{"formula": "Au9 Mn1 Nb2", "sg": "P4/mmm", "xc": "OFR2", "remark": "doubtful: it includes the strain energy of another functional's geometry", "formation enthalpy [eV per atom]": 0.12}
{"formula": "La3 Mg3 Pd1 Pt2", "sg": "P-62m", "xc": "vdW-DF2", "remark": "doubtful: it includes the strain energy of another functional's geometry", "formation enthalpy [eV per atom]": -0.93}
{"formula": "Co3 Mn1 Ni3 V1", "sg": "Amm2", "xc": "DFT (PBEsol)", "formation enthalpy [eV per atom]": -0.11}
{"formula": "Pb3CdTe4", "sg": "Amm2", "xc": "DFT-LDA", "remark": "doubtful: it includes the strain energy of another functional's geometry", "formation enthalpy [eV per atom]": -0.23}
{"formula": "GaAlP2", "sg": "Pmm2", "xc": "r2SCAN meta-GGA", "formation enthalpy [eV per atom]": -0.63}
{"formula": "Hg1 P4 Te1 Tl4", "sg": "R3m", "xc": "DFT (PBEsol)", "formation enthalpy [eV per atom]": 0.15}
{"formula": "O9 Sn1 Sr2 Zr3", "sg": "P4/mmm", "xc": "LAK", "remark": "doubtful: it includes the strain energy of another functional's geometry", "formation enthalpy [eV per atom]": -3.26}
{"formula": "Se8 Ta1 Zr3", "sg": "P-3m1", "xc": "HSE06 hybrid DFT", "remark": "doubtful: it includes the strain energy of another functional's geometry", "formation enthalpy [eV per atom]": -1.36}
{"formula": "Co1 Ge4 Ir2", "sg": "C2/m", "xc": "optPBE-vdW", "remark": "doubtful: it includes the strain energy of another functional's geometry", "formation enthalpy [eV per atom]": -0.18}
{"formula": "Ca3 Hf2 Se7", "sg": "I4/mmm", "xc": "HSE06 hybrid DFT", "formation enthalpy [eV per atom]": -1.57}
{"formula": "Hf2 S1 Zr1", "sg": "Cmcm", "xc": "vdW-DF-cx", "formation enthalpy [eV per atom]": -0.94}
{"formula": "Cu1 O1 Sc3", "sg": "Cmcm", "xc": "MACE-MPA-0 (machine-learned potential)", "formation enthalpy [eV per atom]": -1.37}
{"formula": "Al2 N1 Zr1", "sg": "Cmmm", "xc": "MS-B86bl", "formation enthalpy [eV per atom]": -0.56}
{"formula": "Pt3 S3 Se5 Ti1", "sg": "P3m1", "xc": "optB86b-vdW", "remark": "doubtful: it includes the strain energy of another functional's geometry", "formation enthalpy [eV per atom]": -0.58}
{"formula": "B1 C1 Co1 Sc1", "sg": "Pm", "case": "Pm order with 33% unlike pairs", "xc": "MACE-MPA-0 (machine-learned potential)", "formation enthalpy [eV per atom]": -0.36}
{"formula": "Au1 Cl6 Cs2 Ir1", "sg": "Fm-3m", "xc": "DFT (PBEsol)", "formation enthalpy [eV per atom]": -1.05}
{"formula": "GaTeS", "sg": "P21/c", "xc": "PBEsol+D3(BJ)", "remark": "doubtful: it includes the strain energy of another functional's geometry", "formation enthalpy [eV per atom]": -0.42}
{"formula": "Pb2CdBeS4", "sg": "P3m1", "xc": "PET-OMat-S (machine-learned potential)", "formation enthalpy [eV per atom]": -0.47}
{"formula": "Ga2 In1 Sb5 Y2", "sg": "I4mm", "xc": "DFT (PBEsol)", "formation enthalpy [eV per atom]": -0.36}
{"formula": "H2 Hg2 O3", "sg": "P-3m1", "xc": "rev-vdW-DF2", "formation enthalpy [eV per atom]": -0.55}
{"formula": "Pt2 Sn3", "sg": "P21/m", "xc": "MACE-MPA-0 (machine-learned potential)", "formation enthalpy [eV per atom]": -0.45}
{"formula": "Mn1 Pt1 S4", "sg": "C2/m", "xc": "BEEF-vdW", "formation enthalpy [eV per atom]": -0.47}
{"formula": "Ba1 Fe2 O5 Y1", "sg": "P4/mmm", "xc": "DFT (PBEsol)", "formation enthalpy [eV per atom]": -2.31}
{"formula": "Cs6 Nb1 Se8 Ta1", "sg": "P-43m", "xc": "r2SCAN meta-GGA", "formation enthalpy [eV per atom]": -1.35}